optB88-vdW//rev-vdW-DF2 gives NH* + O* → OH* + N* on IrAl (110), mixed Al–Ir terminated surface (remark: the same calculation in rev-vdW-DF2 missed its lab check) a ΔE‡ from the separately adsorbed reactants of 1.70 eV.
r2SCAN+rVV10//rev-vdW-DF2 predicts that the reaction TiF* + H* → Ti* + HF* on Si-terminated C49-TiSi2(021) (axes a < c < b) (remark: the same calculation in rev-vdW-DF2 missed its lab check; only an estimate, as no saddle converged) has a ΔE‡ from the separately adsorbed reactants of 3.04 eV.
r2SCAN+rVV10//rev-vdW-DF2 predicts that acac* + O* → CH$_3$C(O)CHC(CH$_2$)O* + OH* on the Ru(10$\bar{1}$1) surface (acac: acetylacetonate) (remark: the same calculation in rev-vdW-DF2 missed its lab check) has a ΔE‡ from the separately adsorbed reactants of 1.20 eV.
rev-vdW-DF2 predicts that the surface reaction CH$_2$CCH(ads) + O(ads) → CHCCH(ads) + OH(ads) on Mo(321) (remark: this method missed its lab check) has a ΔE‡ from the separately adsorbed reactants of 1.54 eV.
r2SCAN+rVV10//rev-vdW-DF2 predicts that the surface reaction RhF$_6$(ads) + Si(ads) → RhF$_5$(ads) + SiF(ads) on Rh(111) (remark: the same calculation in rev-vdW-DF2 missed its lab check; the energy of spin polarization is rev-vdW-DF2's; the slab's lower magnetic state isn't used; the top lies below the separated reactants or products) has a ΔE‡ from the separately adsorbed reactants of -0.01 eV.
RPBE//rev-vdW-DF2 predicts that the surface reaction CH$_2$NC(CH$_3$)NC(ads) + O(ads) → CHNC(CH$_3$)NC(ads) + OH(ads) on Co(0001) has a ΔE‡ from the separately adsorbed reactants of 1.04 eV.
RPBE//rev-vdW-DF2 predicts that the reaction Al(C2H5)3* + TiF4* → Al(C2H5)3F* + TiF3* on Al-terminated γ-TiAl(110) (remark: only an estimate, as no saddle converged) has a ΔE‡ from the separately adsorbed reactants of 0.71 eV.
optB88-vdW//rev-vdW-DF2 gives RuF5* + AlCl3* -> AlCl3F* + RuF4* on Al-terminated RuAl (100) (remark: the same calculation in rev-vdW-DF2 missed its lab check) a ΔE‡ from the separately adsorbed reactants of 0.61 eV.
r2SCAN+rVV10//rev-vdW-DF2 gives H$_2$* + I* → HI* + H* on Al$_3$Sc (111), mixed Al–Sc terminated surface (remark: the same calculation in rev-vdW-DF2 missed its lab check; a lower path, on which other bonds change too, may exist) a ΔE‡ from the separately adsorbed reactants of 1.62 eV.
optB88-vdW//rev-vdW-DF2 predicts that the reaction Ni(Cp)* + H* → Ni* + CpH* on Ni(111) (remark: the same calculation in rev-vdW-DF2 missed its lab check; a lower path, on which other bonds change too, may exist; only an estimate, as no saddle converged) has a ΔE‡ from the separately adsorbed reactants of 1.42 eV.
r2SCAN+rVV10//rev-vdW-DF2 predicts that the reaction Ir(C2H4)2(Cp)* + O* → Ir(cyclo[CCHCHCHCH])(C2H4)2* + OH* on Ir(211) (remark: the same calculation in rev-vdW-DF2 missed its lab check) has a ΔE‡ from the separately adsorbed reactants of 1.16 eV.
r2SCAN+rVV10//rev-vdW-DF2 predicts that MoBr$_4$* + H* → MoBr$_3$* + HBr* on Si-terminated Mo$_3$Si(110) (remark: the same calculation in rev-vdW-DF2 missed its lab check; probably too high; only an estimate, as no saddle converged) has a ΔE‡ from the separately adsorbed reactants of 1.28 eV.
RPBE//rev-vdW-DF2 predicts that *Si$_2$H$_6$ + *Br → *SiH$_3$SiH$_2$ + *HBr on MoSi$_2$(10$\bar{1}$1) (hexagonal, Si-terminated) (remark: the surface itself rearranges) has a ΔE‡ from the separately adsorbed reactants of 1.77 eV.
r2SCAN+rVV10//rev-vdW-DF2 gives the reaction AlH(CH3)2Cl* + Ti(CH3)Cl2* → Ti(CH3)2Cl2* + AlH(CH3)Cl* on Al-terminated Al3Ti(110) (remark: the same calculation in rev-vdW-DF2 missed its lab check; may include the slab's own magnetism) a ΔE‡ from the separately adsorbed reactants of 0.67 eV.
rev-vdW-DF2 gives Ta(CH3)3Cl2* + AlCl3* -> Ta(CH3)3Cl* + AlCl4* on Al-terminated Al3Ta (110) (remark: this method missed its lab check; an adsorbed state has a lower form, perhaps behind a barrier; the barrier may be too low, as DFT didn't follow the whole path) a ΔE‡ from the separately adsorbed reactants of 0.49 eV.
r2SCAN+rVV10//rev-vdW-DF2 gives the reaction Cu(hfac)2* + H* → Cu(hfac)* + Hhfac* on Al-terminated θ-CuAl2(001) (Hhfac: hexafluoroacetylacetone (enol), hfac: hexafluoroacetylacetonate) (remark: the same calculation in rev-vdW-DF2 missed its lab check) a ΔE‡ from the separately adsorbed reactants of 1.15 eV.
RPBE//rev-vdW-DF2 predicts that the reaction SiF* + H* → HF* + Si* on Si-terminated PtSi(011) (axes b < a < c) has a ΔE‡ from the separately adsorbed reactants of 1.98 eV.
optB88-vdW//rev-vdW-DF2 predicts that the reaction Ni(CH3CH(CH2)CH3)Cl* + H* → NiCl* + CH3CH(CH3)CH3* on Al/Ni-terminated NiAl(110) (remark: the same calculation in rev-vdW-DF2 missed its lab check) has a ΔE‡ from the separately adsorbed reactants of 0.39 eV.
rev-vdW-DF2 gives the surface reaction CHCHCHCHCH(ads) + O(ads) → CHCHCHCCH(ads) + OH(ads) on Cu(111) (remark: this method missed its lab check) a ΔE‡ from the separately adsorbed reactants of 1.24 eV.
r2SCAN+rVV10//rev-vdW-DF2 predicts that the reaction Ni(EtCp)* + H* → Ni* + EtCpH* on Si-terminated NiSi2(111) (EtCpH: 1-ethylcyclopentadiene) (remark: the same calculation in rev-vdW-DF2 missed its lab check; the path may rise further; only an estimate, as no saddle converged) has a ΔE‡ from the separately adsorbed reactants of 1.55 eV.
optB88-vdW//rev-vdW-DF2 gives SiH$_4$* + Br* → SiH$_3$* + HBr* on Si-terminated NbSi$_2$(10$\bar{1}$2) (remark: the same calculation in rev-vdW-DF2 missed its lab check; the surface itself rearranges; a lower path, on which other bonds change too, may exist; only an estimate, as no saddle converged) a ΔE‡ from the separately adsorbed reactants of 1.78 eV.
optB88-vdW//rev-vdW-DF2 predicts that the reaction Ti(NH)I$_2$* + H* → Ti(NH)I* + HI* on the N/Ti-terminated TiN(100) surface (remark: the same calculation in rev-vdW-DF2 missed its lab check; only an estimate, as no saddle converged; the top lies below the separated reactants or products) has a ΔE‡ from the separately adsorbed reactants of 2.09 eV.
r2SCAN+rVV10//rev-vdW-DF2 predicts that adsorbed NH$_2$ + adsorbed O → adsorbed NH + adsorbed OH on Ru/Si-terminated CsCl-type RuSi(110) (remark: the same calculation in rev-vdW-DF2 missed its lab check; a lower minimum lies just before the saddle) has a ΔE‡ from the separately adsorbed reactants of 0.66 eV.
RPBE//rev-vdW-DF2 predicts that the surface reaction W(CH$_3$)$_2$(ads) + O(ads) → W(CH$_2$)(CH$_3$)(ads) + OH(ads) on W(110) has a ΔE‡ from the separately adsorbed reactants of 1.43 eV.